Calculated properties

- Si: the Si(001) surface with 4 O added, structure 056b1c: PBEsol energy from the start -0.72 eV
- HfNCl (R-3m): r²SCAN+D4 volume 17.2 Å³ per atom
- tBu2Si(Me)OMe (200 °C): PBE-D3 saddle energy on oxide 1.02 eV, reaction energy on oxide -0.35 eV, log10 of the slower surface's coated share -4.56
- NaN₃ (sodium nitride) (P4/mbm): HSE06+D3 net moment 0.00 μB per atom